Simulation summary

Calculations on the post-reactive complex for GaF3 + AlH3 → GaHF2 + AlH2F (ligand exchange, gas phase) (multiplicity = 1) with ωB97X-D3(BJ) yield a Mayer bond order of the additional F–Al bond between the two reactants of 0.70 and a sum of Hirshfeld atomic charges Σq over the fragment from reactant 1 of -0.25 e.